First-principles data

formula, symmetry, method, shear modulus [GPa], Young's modulus E [GPa]
MnTbSi2, Cmcm, DFT (PBE), 73.9, 184